First-principles data

Calculations on Lu/Ta-codoped ZrO2 in the antipolar Pbca phase, 12.5 cation% Lu and 12.5 cation% Ta (cell and ions relaxed to zero stress, single Zr24Lu4Ta4O64 SQS cell) with r²SCAN+rVV10 yield an effective coordination number (ECN) of Lu of 6.8, a mean bond length of lutetium atoms of 2.229 Å, an effective coordination number (ECN) of Zr of 6.8, a mean bond length of zirconium atoms of 2.148 Å, an effective coordination number (ECN) of Ta of 6.7 and a mean bond length of tantalum atoms of 2.048 Å.
Calculations on t-phase Hf0.5Zr0.5O2 (P42/nmc) with 6.25% Lu (cation-site basis) and 1.56% compensating O vacancies (O-site basis) (in-plane lattice fixed to the polar phase's (001) plane at +2% biaxial strain, most stable orientation of this phase, one Hf15Zr15Lu2O63 special quasirandom structure) with r²SCAN+rVV10 (remark: the tetragonal cell is distorted, and is tetragonal only on average) yield an effective coordination number (ECN) of Lu of 6.7, a mean bond length of lutetium atoms of 2.236 Å, an effective coordination number (ECN) of Hf of 6.4, a mean bond length of hafnium atoms of 2.115 Å, an effective coordination number (ECN) of Zr of 6.4 and a mean bond length of zirconium atoms of 2.129 Å.
Calculations on tetragonal (P42/nmc) Hf0.5Zr0.5O2 with Lu on 12.5% of the cation sites and Ta on 12.5% of the cation sites (stress-free, one quasi-random Hf12Zr12Lu4Ta4O64 cell) with r²SCAN+rVV10 yield an effective coordination number (ECN) of Lu of 7.6, a mean bond length of lutetium atoms of 2.276 Å, an effective coordination number (ECN) of Hf of 6.8, a mean bond length of hafnium atoms of 2.145 Å, an effective coordination number (ECN) of Zr of 6.6 and a mean bond length of zirconium atoms of 2.149 Å.
With r²SCAN+rVV10, we obtain for t-phase Hf0.5Zr0.5O2 (P42/nmc) with 12.5% Lu (cation-site basis) and 3.12% compensating O vacancies (O-site basis) (cell and ions relaxed to zero stress, single Hf14Zr14Lu4O62 SQS cell) an effective coordination number (ECN) of Lu of 7.4, a mean bond length of lutetium atoms of 2.279 Å, an effective coordination number (ECN) of Hf of 6.7, a mean bond length of hafnium atoms of 2.138 Å, an effective coordination number (ECN) of Zr of 6.9 and a mean bond length of zirconium atoms of 2.160 Å.